Computed values

With PBEsol, we obtain for rhombohedral TiTa4 (R-3m, #166) an electrical resistivity at 300 K of 39.4 μΩ cm.
With r2SCAN, we obtain for tetragonal CaHfSb (P4/nmm, #129) an electrical resistivity at 300 K of 25.6 μΩ cm.
Calculations on TiAl3-type NbGa3 (uniaxial [001] strain of +1.6%) with r2SCAN (remark: doubtful) yield an electrical resistivity at 300 K of 25.8 μΩ cm.
With PBEsol, we obtain for tetragonal VTiRh6 (P4/mmm, #123) an electrical resistivity at 300 K of 9.8 μΩ cm.
Calculations on orthorhombic RhCu (Amm2, #38) with r2SCAN yield an electrical resistivity at 300 K of 34.2 μΩ cm.
With r2SCAN, we obtain for hexagonal HfLiZn (P-6m2, #187) an electrical resistivity at 300 K of 58.0 μΩ cm.
With r2SCAN, we obtain for rhombohedral BaPdAg2 (R-3m, #166) (remark: doubtful) an electrical resistivity at 300 K of 24.6 μΩ cm.
Calculations on tetragonal YHfAs (P4/nmm, #129) with PBEsol yield an electrical resistivity at 300 K of 35.5 μΩ cm.
With PBEsol, we obtain for cubic Cu7Ge (Fm-3m, #225) (strained +0.75% in shear between [110] and [001]) an electrical resistivity at 300 K of 5.8 μΩ cm.
When TiSi (Pnma) is measured, the resistivity is 63 μΩ cm (298 K). With PBEsol, we obtain for TiSi (Cmcm) an electrical resistivity at 300 K of 14.7 μΩ cm.
With r2SCAN, we obtain for RuCu (Amm2) an electrical resistivity at 300 K of 47.0 μΩ cm.
Calculations on trigonal LaYGa2Si2 (P-3m1, #164) with PBEsol yield an electrical resistivity at 300 K of 26.0 μΩ cm.
Calculations on Ru2AuAl3 (P4/mmm) with r2SCAN yield an electrical resistivity at 300 K of 6.6 μΩ cm.
With r2SCAN, we obtain for monoclinic VTiWSi6 (P2, #3) an electrical resistivity at 300 K of 39.0 μΩ cm.
With r2SCAN, we obtain for Sc4CS3 (I4/mmm) an electrical resistivity at 300 K of 35.3 μΩ cm.
Calculations on trigonal TaNb2TiN4 (P3m1, #156) with r2SCAN yield an electrical resistivity at 300 K of 54.4 μΩ cm.
With PBEsol, we obtain for hexagonal Ti4AuGaC2 (P-6m2, #187) an electrical resistivity at 300 K of 42.7 μΩ cm.
Calculations on ZrTiMoN3 (P312) with r2SCAN yield an electrical resistivity at 300 K of 66.5 μΩ cm.
With PBEsol, we obtain for monoclinic Zr2NbMo5 (C2/m, #12) an electrical resistivity at 300 K of 10.2 μΩ cm.
Calculations on tetragonal TiHfZr2 (P4/mmm, #123) with PBEsol yield an electrical resistivity at 300 K of 37.6 μΩ cm.
Calculations on cubic LiPdAl2 (Fm-3m, #225) with PBEsol yield an electrical resistivity at 300 K of 5.8 μΩ cm.
Calculations on orthorhombic Pt3Pd (Cmmm, #65) (in the Pt3Cu lattice) with PBEsol yield an electrical resistivity at 300 K of 7.1 μΩ cm.
With r2SCAN, we obtain for tetragonal BaCaGa (I4mm, #107) an electrical resistivity at 300 K of 46.7 μΩ cm.
With PBEsol, we obtain for orthorhombic TiNb6Ga (Amm2, #38) an electrical resistivity at 300 K of 52.1 μΩ cm.